First-principles data

Within r2SCAN meta-GGA, ZrV2B6 (space group P6/mmm) is found to have a zirconium 4d occupation number per atom of 3.1, an occupied Zr 4d band center relative to the Fermi level of -4.51 eV, a vanadium 3d occupation number per atom of 3.8, an occupied V 3d band center relative to the Fermi level of -2.75 eV, a boron 2p occupation number per atom of 2.5 and an occupied B 2p band center relative to the Fermi level of -5.48 eV.

iron mercury thiocyanate (space group I-4) was studied in r2SCAN meta-GGA, where its mercury 5d occupation number per atom equals 10, its DOS-weighted average of E − E$_{VBM}$ over occupied Hg 5d states equals -7.41 eV, its iron 3d occupation number per atom equals 6.2, its DOS-weighted average of E − E$_{VBM}$ over occupied Fe 3d states equals -3.32 eV, its carbon 2p occupation number per atom equals 2.1 and its DOS-weighted average of E − E$_{VBM}$ over occupied C 2p states equals -5.67 eV.